{"compound": "Si(001)-(2×1):H", "system": "reaction SiH3CH3(g) + H* → SiH2CH3* + H2(g) (exchange with a surface group; the two bonds swap partners) at a surface Si atom, periodic cell with a 2.36 nm² cross section", "method": "r²SCAN+rVV10", "remark": "not checked against measurements", "activation barrier (from the adsorbed state) [eV]": 2.43, "transition-state energy (relative to the separated reactants) [eV]": 2.20, "reverse barrier (from the adsorbed products) [eV]": 2.44, "overall barrier (largest rise from any state to a later one, desorption included) [eV]": 2.43}
{"compound": "reaction Mo(CH3NCH2)(N(CH3)2)* → Mo(N(CH3)2)* + CH3NCH2* on Mo/N-terminated β-Mo2N(001)", "method": "r²SCAN+rVV10//rev-vdW-DF2", "remark": "this method puts whole depositions too far uphill", "reaction energy (each species adsorbed separately) [eV]": 0.68}
{"compound": "bare CoSi2(111), ending in a Si-Co-Si trilayer", "system": "Si atom (bonded to 3 H and N; one of 3 alike) of intact adsorbed trisilylamine, coverage 0.91 per nm²", "method": "PBEsol ΔSCF on r²SCAN+rVV10 geometries", "remark": "its lab check passed, but had no case like this; at best metastable, as a reacted form is lower", "core-level Si 2p3/2 binding energy (from the Fermi level, calibrated to one measured line) [eV]": 101.06, "core-level Si 2p3/2 binding-energy shift (relative to the substrate's own line) [eV]": 1.48}
{"compound": "[ReO2Cl2(OH)(H2O)] (solvent: water)", "system": "distorted octahedral, S = 0", "method": "ωB97M-V/SMD//B3LYP-D4 with no outer waters", "HOMO energy [eV]": -10.560, "LUMO energy (may be a diffuse state) [eV]": -1.972, "continuum solvation energy [kJ/mol]": -65.9, "dipole moment [D]": 6.67}
{"compound": "InAg2Mg", "space_group": "Fm-3m, No. 225", "system": "single-crystalline, specularity parameter p = 0, average over crystal orientations", "method": "PBEsol + a Boltzmann size-effect model", "remark": "not checked against measurements; its bulk resistivity comes from a calculation that missed its lab check; the lattice has imaginary phonons at 295 K in one or more functionals", "thin-film resistivity at 295 K (5 nm thick) [μΩ cm]": 17.2, "thin-film resistivity at 295 K (10 nm thick) [μΩ cm]": 12.2, "thin-film resistivity at 295 K (20 nm thick) [μΩ cm]": 9.33, "thin-film resistivity at 295 K (50 nm thick) [μΩ cm]": 7.49}
{"compound": "CH2NC(CH3)NC* → CHNC(CH3)NC* + H* on Ni(111)", "method": "optB88-vdW//rev-vdW-DF2", "remark": "not checked against measurements", "reaction energy (each species adsorbed separately) [eV]": -0.07}
{"compound": "ferroelectric Pca2_1 Hf0.5Zr0.5O2(001) film sandwiched between Ti-terminated TiN(111) electrodes under short-circuit conditions", "system": "cation-ordered alloy, 8 cation planes thick, rocksalt TiN coherently strained to the film, sharp interfaces, no domain walls, P with respect to cubic fluorite, oxygen excess of 1/2 per outermost cation at the upper interface, P away from that interface", "method": "RPBE on r²SCAN+rVV10 geometries", "remark": "not checked against measurements; the film became distorted at an interface; the reference film became distorted at an interface", "shift of the top interface's electron barrier from the stoichiometric interface's [eV]": -0.15}
{"compound": "titanium monoaluminide", "space_group": "P4/mmm, No. 123", "system": "F at a vacancy trap on the Al sublattice, F adjacent to 4 Ti, relative to the defect-free crystal and gas-phase F2, pure Al as reservoir for the removed Al", "method": "r²SCAN+rVV10 on rescaled r²SCAN geometries", "remark": "not checked against measurements; run without spin, though r2SCAN would give the crystal moments", "solution energy (without zero-point energy) [eV]": -1.05, "solution energy (with zero-point energy from r2SCAN) [eV]": -1.03}
{"compound": "Pb3Pd5", "space_group": "C2/c, No. 15", "system": "r2SCAN-relaxed structure, c < b < a", "method": "HSE06", "product ρλ of resistivity and mean free path (constant mean free path, from the conductivity's mean over directions) [×10⁻¹⁶ Ω m²]": 17.8}
{"compound": "hydroxylated wurtzite ZnO(0001) with a bridging OH density of 5.6 × 10¹⁴ cm⁻²", "system": "surface O atom (bonded to H and Zn, and to Zr of the adsorbate; donating an H bond to O; 0.6 Å above the adsorbate-free surface's top heavy atom) beside the adsorbed product of the step O-H* + ZrCl4 → O-ZrCl3* + HCl, surface coverage 0.92 nm⁻²", "method": "r²SCAN ΔSCF on r²SCAN+rVV10 geometries", "remark": "its lab check passed, but had no case like this; the slab has an unscreened polarization field; the product may have lower forms", "final-state (screening) part of the O 1s shift (relative to the substrate's own line) [eV]": 0.81}
{"compound": "H2O2-mediated Zr–O bond scission in the ZrO2 model cluster ZrF3-OZr(OH)3 in water without cleavage of the etchant's O–O bond", "system": "microsolvated by 3 additional H2O, etchant at 1 M, associative route (new group binds the metal first), not the lowest identified", "method": "PBE0-D3(BJ)/SMD//B3LYP-D4", "remark": "this method missed its lab check; the metal has fewer neighbors than in many solids, so may react far more easily than its film; the metal may hold too few waters; ωB97M-V's barriers on metals are below measured ones; forms with a further bridge, which can be much lower, were left out", "Gibbs energy barrier at 25 °C (largest rise from the reactants or any minimum reached first) [kJ/mol]": 45.8}
{"compound": "the transition state of the gas-phase silylation Ni(tmeda)Cl2 + Si2H6 → Ni(tmeda)(SiH3)Cl + SiH3Cl", "system": "singlet path; tmeda: tetramethylethylenediamine", "method": "ωB97X-D3(BJ)", "Si-Cl distance (forming bond) [Å]": 2.11, "Si-Cl Mayer bond order (forming bond)": 0.92}
{"compound": "amorphous SiO2 with 4.1×10¹⁴ OH/cm²", "system": "reaction O-H* + Ru(EtCp)2 → O-Ru(EtCp)* + EtCpH (Ru(EtCp)2 = bis(ethylcyclopentadienyl)ruthenium) at a full inhibitor layer of butyltrihydroxysilane (bound by Si(nBu)(OH)3 + H* → SiC4H11O2* + H2O; 2.8 per nm²), less one molecule per cell,, lateral cell area: 1.45 nm²", "method": "ωB97M-V//r²SCAN+rVV10", "remark": "not checked against measurements; one patch of a glass that a learned potential made; the slab has a lower form", "reaction energy (from the separated reactants to the adsorbed products) [eV]": 0.39}
{"compound": "the gas-phase dissociative ionization e⁻ + dmae → (CH3)2NCH2CH2 + O⁺ + 2 e⁻", "system": "parent molecule: 2-dimethylaminoethoxyl radical", "method": "r²SCAN-D4//ωB97X-D3(BJ)", "remark": "not checked against measurements", "thermochemical threshold energy at 0 K [eV]": 17.89}
{"compound": "isolated neutral N–K atom pair", "system": "lowest-energy state found, zero impact parameter, as a function of c.m. collision energy", "method": "scalar-relativistic ωB97M-V", "remark": "not checked against measurements", "distance of closest approach (at 1 eV) [Å]": 1.735, "distance of closest approach (at 3 eV) [Å]": 1.492, "distance of closest approach (at 10 eV) [Å]": 1.180, "distance of closest approach (at 30 eV) [Å]": 0.958, "distance of closest approach (at 100 eV) [Å]": 0.741, "distance of closest approach (at 300 eV) [Å]": 0.541}
{"compound": "N in place of one Sc atom 0.2 Å below the Al/Sc-terminated Al3Sc(111) surface", "system": "N relaxes off the site", "method": "r²SCAN+rVV10 on rescaled rev-vdW-DF2 geometries", "remark": "the same calculation in rev-vdW-DF2 missed its lab check on pure metals; run without spin, though it may be magnetic; metastable, as a structure with a displaced host atom lies lower", "substitution energy (N taken from gaseous NH3 minus 3/2 H2, Sc returned to solid Sc) [eV]": 2.19, "segregation energy (from the like site 4.9 Å deep, negative if this site is favored) [eV]": -0.37}
{"compound": "gaseous AlMe2Br⁻", "system": "doublet, anion of: bromodimethylaluminium", "method": "ωB97X-D3(BJ)", "Hirshfeld charge on the Al atom [e]": 0.08, "Hirshfeld charge on each methyl ligand [e]": -0.34, "Hirshfeld charge on the Br atom [e]": -0.40, "Hirshfeld spin population on the Al atom": 0.75, "Hirshfeld spin population on each methyl ligand": 0.09, "Hirshfeld spin population on the Br atom": 0.07}
{"compound": "bare amorphous InGaZnO4 substrate", "system": "surface In atom (bonded to 4 O, and to Cl of the adsorbate; 1.2 Å below the adsorbate-free surface's top heavy atom) beside intact adsorbed MoO2Cl2, surface coverage 0.86 nm⁻²", "method": "r²SCAN+rVV10", "remark": "one small patch, and a learned potential made the glass; partly dissociated, with a bond stretched by over 18%; at best metastable, as a reacted form is lower", "shortest bond length In-O [Å]": 1.97, "longest bond length In-O [Å]": 2.33, "bond length In-Cl (to the adsorbate) [Å]": 2.54}
{"compound": "organosilicate glass (SiCOH) with CH3/Si = 1/3 (Si30C10O55H30 model)", "system": "one Cl2 molecule", "method": "PBE0-D3(BJ) on r²SCAN+rVV10 geometries", "remark": "not checked against measurements; the glass is a bond-switching model; in some cells a lower path may be missing, or the top is approximate, as no saddle converged", "barrier to permeation (highest point of the easiest path through the glass, relative to the free gas, median over 5 cells) [eV]": 0.49, "barrier to diffusion (highest point of the easiest path through the glass, relative to the lowest site, median over 5 cells) [eV]": 1.03}
{"compound": "gaseous SeF⁺", "system": "triplet, cation of: selenium monofluoride", "method": "B2GP-PLYP-D3(BJ)//ωB97X-D3(BJ)", "remark": "the singlet is spin-contaminated, so the true gap is probably about twice this", "electronic energy of the singlet relative to the triplet [eV]": 0.42}
{"compound": "elementary step *TiCl → *Ti + *Cl on the Al-terminated (110) surface of Al3Ti", "method": "RPBE//rev-vdW-DF2", "activation barrier from the adsorbed reactant [eV]": 1.11}
{"compound": "the reaction MoO2Cl2(g) + 5 SiH3N(CH3)2(g) → MoSi2(s) + 5 CH3NCH2(g) + SiCl2(g) + 2 SiO(g) + 10 H2(g)", "method": "r²SCAN+rVV10//rev-vdW-DF2", "remark": "this method missed its lab check, putting depositions too far uphill", "electronic reaction energy [eV]": 10.25, "reaction free energy with each gas at 1 bar (200 °C) [eV]": 1.75, "reaction free energy with each gas at 1 bar (300 °C) [eV]": 0.25, "reaction free energy with each gas at 1 bar (400 °C) [eV]": -1.27}
{"compound": "elemental rhodium", "space_group": "Fm-3m, No. 225", "system": "freestanding NW (wire axis ∥ [110], D = 0.44 nm), 3 atoms/cell", "method": "r²SCAN", "remark": "not checked against measurements; the relaxation wasn't fully converged; magnetic here, unlike the bulk, perhaps spuriously", "excess energy over the bulk crystal (0 K) [eV/atom]": 2.111, "excess energy per nominal surface area (0 K) [J/m²]": 2.72}
{"compound": "α-Al2O3(0001) with no adsorbates", "system": "reaction HfCl4 → HfCl3* + Cl* (dissociative adsorption), 1.37 nm² slab cell", "method": "HSE06-D3(BJ)//r²SCAN+rVV10", "remark": "not checked against measurements", "adsorption energy before reaction (negative if bound) [eV]": -4.62, "reaction energy (from the separated reactants to the product) [eV]": -4.35, "reaction energy (from the separated reactants to the product, at the best site found) [eV]": -4.83}
{"compound": "O2 on the bare TiN(100) surface", "system": "molecular adsorption, coverage 0.86 nm⁻²", "method": "RPBE", "shortest bond from adsorbate O to surface Ti [Å]": 1.95}
{"compound": "tetragonal P42/nmc ZrO2 with Mg substituting 3.12% of the cation sites and charge-compensating vacancies on 1.56% of the O sites", "system": "relaxed lattice parameters and positions (zero stress), one Zr31MgO63 SQS, no configurational averaging", "method": "r²SCAN", "remark": "not checked against measurements", "shortest edge of the pseudocubic cell [Å]": 5.092, "middle edge of the pseudocubic cell [Å]": 5.092, "longest edge of the pseudocubic cell [Å]": 5.209}
{"compound": "gallium mononitride", "space_group": "P6_3mc, No. 186", "system": "ordered alloy formed by replacing 1 out of every 8 Ga atoms with Be, B4 parent lattice, cell formula Ga7BeN8, cell symmetry P3m1, total charge 0, tensile axis [0001], uniaxial stress conditions", "method": "RPBE", "remark": "not checked against measurements; earlier instabilities weren't tested; the crystal gives way abruptly", "ideal tensile strength (first peak of the true stress) [GPa]": 20.4, "engineering tensile strain at the peak stress [%]": 8.4}
{"compound": "non-crystalline In-Ga oxide of metal composition In:Ga = 2:1", "system": "O atom (bonded to 3 In at 1.99 to 2.08 Å), defect-free, melt-quenched sample 1", "method": "LAK on r²SCAN geometries", "remark": "such values missed their lab check; a learned potential made the glass", "quadrupole coupling C_Q of ¹⁷O [MHz]": 4.64}
{"compound": "adlayer of TaCp on Si-terminated TaSi2(10-12)", "system": "simulation cell of 1.53 nm² in the surface plane", "method": "rev-vdW-DF2", "remark": "not checked against measurements", "mean formation energy per adsorbate (0.7 per nm², against Ta(s), CH4(g) and H2(g)) [eV]": 3.59, "mean formation energy per adsorbate (1.3 per nm², against Ta(s), CH4(g) and H2(g)) [eV]": 3.62}
{"compound": "the reaction cyclo[C(CHC)CCCHCH]* → CCHCHC(C)CHC* on Ru(0001)", "method": "harmonic transition-state theory on optB88-vdW//rev-vdW-DF2", "remark": "the same calculation in rev-vdW-DF2 missed its lab check on barriers", "log10 of the forward rate constant in s⁻¹ (200 °C)": 10.9, "log10 of the forward rate constant in s⁻¹ (300 °C)": 11.5, "log10 of the forward rate constant in s⁻¹ (400 °C)": 11.9, "log10 of the backward rate constant in s⁻¹ (300 °C)": 3.7}
{"compound": "Pca2₁ HfO2 with 6.25% Al on cation sites, compensated by vacancies on 1.56% of O sites", "system": "biaxially strained (-1%) (001) film, one Hf30Al2O63 special quasi-random supercell, monodomain state, direction 1 the long axis and direction 3 the polar axis, with P measured from fluorite", "method": "r²SCAN+rVV10", "remark": "not checked against measurements", "piezoelectric constant d33,f of a clamped film (along its normal) [pm/V]": -2.52}
{"compound": "WO2F* → WO2* + F* on W(110)", "method": "optB88-vdW//rev-vdW-DF2", "remark": "this method puts whole depositions too far uphill", "reaction energy (each species adsorbed separately) [eV]": 0.10}